When Sc6Tl2InS3 [C2/m] is calculated with r2SCAN, the formation energy from the elements is -1.31 eV per atom.
When Na2SnH6 [Fm-3m] is calculated with PBEsol, the VRH shear modulus G is 4.08 GPa, the aggregate Young's modulus Y (VRH) is 11.42 GPa, the elastic stiffness coefficient c11 is 20.55 GPa, the elastic stiffness coefficient c12 is 18.50 GPa, the elastic stiffness coefficient c44 is 9.24 GPa and the Poisson's ratio (Voigt–Reuss–Hill average) is 0.401.
When magnetite (ferroferric oxide) [Fd-3m] (uniaxial strain ε = -1.5% along [001]) is calculated with r2SCAN, the density of states within about 0.4 eV of the Fermi energy is 0.473 states/eV per atom, the near-E_F spin polarization is -99.87 %, the maximum local spin moment is 3.956 μB, the E_strained − E_unstrained is 1.019 meV per atom and the σ_uniaxial (tensile > 0) is -1.976 GPa. In experiments on unstrained Fe3O4 (Fd-3m), the ordered moment is 4 μB (powder, for Fe, 298 K, A (tetrahedral) site, room temperature uncertain).
We ran r2SCAN on Cr2Ni [Fd-3m] (lattice parameters set to Cr2Ir values) and found that its density of states within about 0.2 eV of the Fermi energy is 1.059 states/eV per atom and its maximum local spin moment is 0.000 μB.
We ran r2SCAN on Pb2SrHf2O7 [I4/mmm] and found that its softest optical mode frequency at q = 0 (negative if unstable) is -101.7 1/cm.
When Pd5SnSe2 [I4/mmm] is calculated with rVV10, the density of states within about 0.2 eV of the Fermi energy is 0.451 states/eV per atom, the VRH shear modulus G is 30.52 GPa, the aggregate Young's modulus Y (VRH) is 78.35 GPa, the elastic stiffness coefficient c11 is 116.0 GPa, the elastic stiffness coefficient c12 is 56.86 GPa and the elastic stiffness coefficient c13 is 42.02 GPa.
We ran LDA on Zr2AlN [R3m] (remark: doubtful: it includes the strain energy of another functional's geometry) and found that its formation energy from the elements is -1.30 eV per atom.
We ran vdW-DF3-opt1 on ZrCuGe2 [P4/nmm] and found that its atomic volume is 16.2 Å³/atom.
When weberite-type La3TaO7 (uniaxial strain ε = -0.5% along [100]) is calculated with GW (G₀W₀@r2SCAN), the calculated min. direct gap is 5.409 eV. Measurements on unstrained La3TaO7 (orthorhombic weberite, Cmcm) find a band gap of 4.6 eV.
We ran PBEsol on MgLaNi2P2 [P-3m1] (-1.5% (11-20) biaxial strain) and found that its atomic volume is 15.3 Å³/atom.
We ran TPSS on MgAgCu2 [I4/mmm] and found that its density of states within about 0.2 eV of the Fermi energy is 0.295 states/eV per atom and its average Fermi velocity is 11.66 10⁵ m/s.
We ran rSCAN on MoRu3RhAl3 [Amm2] and found that its density of states within about 0.2 eV of the Fermi energy is 0.217 states/eV per atom.
We ran PBEsol on ordered Ba0.25Sr0.5Ca0.25Se [Cmmm] (+0.75% (010) biaxial strain) and found that its calculated band gap is 1.89 eV.
We ran PBEsol on VPtSi [P63/mmc] and found that its density of states within about 0.2 eV of the Fermi energy is 0.945 states/eV per atom, its near-E_F spin polarization is 8.04 % and its maximum local spin moment is 0.348 μB.
When MgNi2Al [Fm-3m] is calculated with PBEsol (remark: without LO-TO splitting), the highest-frequency Γ mode without LO–TO splitting is 349 1/cm.
When BaCd2S3 [Immm] is calculated with HSE06, the formation energy from the elements is -1.14 eV per atom.